First-principles data

| formula | space group | system | method | remark | result |
|---|---|---|---|---|---|
| PtCu₂ | P3̄m1, trigonal | (101̄0) slab, 9.2 Å film | rVV10 | doubtful: it includes the strain energy of another functional's geometry | surface energy 1.82 J/m2 |
| Co2Pt2Ni3 | R-3m | - | r²SCAN+rVV10 | doubtful: it includes the strain energy of another functional's geometry | formation energy 0.02 eV/atom |